Simulation summary

According to r2SCAN meta-GGA, rhodium triarsenide (space group Im3̄) has a cohesive energy of 3.99 eV per atom. At the r2SCAN meta-GGA level, roquesite (copper indium sulfide) shows a cohesive energy of 3.69 eV per atom. According to r2SCAN meta-GGA, rock-salt lead telluride has a cohesive energy of 3.05 eV per atom. In experiments on PbTe (Fm-3m), the cohesive energy is 465 kJ/mol (heats of formation). According to r2SCAN+rVV10, half-Heusler HfCoSb (space group F-43m) has a cohesive energy of 5.53 eV per atom. According to RPA, 1T-zirconium disulfide (space group P3̄m1) (on the r2SCAN+rVV10 structure) has a cohesive energy of 5.53 eV per atom. In the lab, ZrS2 (P-3m1) shows a cohesive energy of 5.98 eV per atom (heats of formation). According to r2SCAN meta-GGA, AuCu3-type YbIn₃ has a cohesive energy of 2.79 eV per atom. At the r2SCAN+rVV10 level, h-lutetium manganite (space group P6₃cm) shows a cohesive energy of 6.40 eV per atom. At the r2SCAN+rVV10 level, orthorhombic aluminum tungstate shows a cohesive energy of 6.53 eV per atom. At the r2SCAN meta-GGA level, dimorphite (tetraarsenic trisulfide) shows a cohesive energy of 3.03 eV per atom. At the r2SCAN meta-GGA level, brownmillerite-type Sr₂Co₂O₅ (space group Ima2) shows a cohesive energy of 5.11 eV per atom. According to r2SCAN meta-GGA, cesium antimony bromide (space group P3̄m1) has a cohesive energy of 2.72 eV per atom. According to r2SCAN meta-GGA, perovskite potassium zinc fluoride (space group Pm3̄m) has a cohesive energy of 3.83 eV per atom.